Calculated properties

Compound	Space group	Theory	Lattice parameter a [Å]	Cell parameter along the b axis [Å]	Unit-cell parameter c [Å]	Mass per unit volume [g/cm3]	Average nearest-neighbor distance [Å]	∠(a, c) of the conventional cell [deg]
ordered Mg0.5Cd0.125Hg0.125Zn0.25Se	Pm, No. 6	r2SCAN	7.243	4.184	13.97	4.671	2.541	99.96